First-principles data

Compound & Symmetry & Functional & Result \\
\hline
In2NbTi3 & P4/mmm, #123 & r2SCAN & σ_abs/V for a small spherical nanoparticle in water at λ = 400–700 nm 13 μm²/μm³; σ_abs/V for a small spherical nanoparticle in water at λ = 700–1350 nm 4.4 μm²/μm³ \\
Cr4O9P2 & P2_1/c, #14 & r²SCAN+U & electron effective mass 44.00 m_0 \\
CuGd2Ni2 & Immm, #71 & r2SCAN & unscreened plasma frequency 3.78 eV; √⟨v_F²⟩ 3.69 ×10⁵ m/s; ρ·λ 13.8 ×10⁻¹⁶ Ω m²; ωp,min 3.34 eV; plasma frequency along the direction where it is highest 4.53 eV; product of resistivity and electron mean free path along the most favourable axis 10.3 ×10⁻¹⁶ Ω m² \\
Rb2Ag2NpSe4 & C2/m & r²SCAN+rVV10 & mean atoms-in-molecules (AIM) basin volume for Rb 27.7 Å3; mean atoms-in-molecules (AIM) basin volume for Ag 20.1 Å3; mean atoms-in-molecules (AIM) basin volume for Np 20.4 Å3; mean atoms-in-molecules (AIM) basin volume for Se 33.4 Å3 \\
Cu4GaLa & Cmmm, #65 & r2SCAN & calculated band gap 0.0 eV \\
MnZnZr2 & P4/mmm, #123 & r2SCAN & Js 0.29 T; spin polarization at the Fermi level -39 % \\
Co5Ni & P-62m & r2SCAN & Bader partial charge averaged over Co sites 0.04 e; Bader partial charge averaged over Ni sites -0.18 e \\
GaMgNi2 & Fm-3m, #225 & r2SCAN & N(EF) 0.56 per eV per atom \\
MgPa3Rb3S8 & R-3m, #166 & r²SCAN+rVV10 & dNN(Mg–S) 2.70 Å; dNN(Pa–S) 2.75 Å; dNN(Rb–S) 3.30 Å \\
Fe4TiZr & F-43m, #216 & r2SCAN & unscreened Drude ħω_p 3.89 eV; lowest-energy plasmon 9.35 eV; −ε1/ε2 at 633 nm 0.08; solar absorptance αs (opaque) 40 %; visible light transmittance of a 10 nm film 17 %; average imaginary part of the interband relative permittivity (800–2500 nm) 36 \\
LaRu4Ge6 & I-42m & r2SCAN & volume 18 Å³ per atom \\
Mg2ZnZr2 & I4/mmm, #139 & r2SCAN & σ_abs/V for a small spherical nanoparticle in water at λ = 400–700 nm 15 μm²/μm³; σ_abs/V for a small spherical nanoparticle in water at λ = 700–1350 nm 5.0 μm²/μm³ \\
InNi2Zn3 & P6/mmm, #191 & r2SCAN & Bader partial charge averaged over Ni sites -0.33 e; Bader partial charge averaged over Zn sites 0.06 e; Bader partial charge averaged over In sites 0.46 e \\
AsCsGaH & P3m1, #156 & r²SCAN+rVV10 & energy above the hull (EAH) 0.0 meV per atom; energy of cohesion 2.79 eV atom⁻¹; D_calc 4.81 g/cm³ \\
beta-osmium tetraphosphide & P-1, #2 & r2SCAN & Os 5d orbital occupancy per atom 7.2; occupied Os 5d band center relative to the valence band maximum -2.57 eV; P 3p orbital occupancy per atom 3.4; occupied P 3p band center relative to the valence band maximum -4.69 eV \\
RbPbNbO4 & P21/m & r2SCAN & volume 22 Å³ per atom \\
Mg6MnS8 & Fm-3m & r2SCAN & Pugh's ductility index (B/G) 1.48; longitudinal sound velocity vL 6.98 km s⁻¹; shear-wave speed cs 4.16 km s⁻¹; average acoustic velocity 4.61 km s⁻¹; Debye temp. 520 K; minimum phonon thermal conductivity 1.2 W m⁻¹ K⁻¹ \\
BaCa2Ga2Ge2 & Immm & r2SCAN & elastic stiffness C44 35.5 GPa; elastic stiffness C55 37.1 GPa; elastic stiffness C66 37.0 GPa \\
Ni2MnO2(BO3) & Pbam & r²SCAN+U & electron effective mass for density of states calculations 5.7 m_0; NC (300 K) 3.4e+20 cm^-3; CB1–CB2 separation within the CBM spin channel 0.00 eV; hole mass 6.2 m_0; density-of-states mass md* for holes 10 m_0; NV (300 K) 8.4e+20 cm^-3 \\
AgInAl4Se8 & C2 & r²SCAN+SOC & SOC-induced split-off energy of the valence band 0.16 eV; spin splitting ΔEVB 0.00 meV; linear spin-splitting coefficient for holes 0.06 eV Å; energy separation of the spin-split conduction bands 0.00 meV; linear spin-splitting coefficient of the conduction band 0.13 eV Å \\
AgAu8Ga6 & R-3, #148 & r2SCAN & unscreened Drude ħω_p 6.71 eV; smallest principal Drude plasma energy ħω_p 6.59 eV; lowest-energy plasmon 11.77 eV; −ε1/ε2 at 633 nm 1.5; solar absorptance αs (opaque) 21 %; visible light transmittance of a 10 nm film 25 % \\
Ca2Au3Ga & Pmm2 & r2SCAN & Ga-site Vzz 12.7 ×10²¹ V/m²; η of the EFG at Ga 0.09; magnitude of CQ(Ga) 52.7 MHz; highest ν_NQR(Ga) 26.4 MHz \\
As2BaO6 & P6_3/mcm, #193 & r2SCAN & Ba-site Vzz -21.0 ×10²¹ V/m²; η of the EFG at Ba 0.00; magnitude of CQ(Ba) 120 MHz; highest ν_NQR(Ba) 60.0 MHz; As-site Vzz 0.78 ×10²¹ V/m²; η of the EFG at As 0.00 \\
Bi2FeO6Tl & P2_1/c, #14 & r²SCAN+U & calculated band gap 1.6 eV \\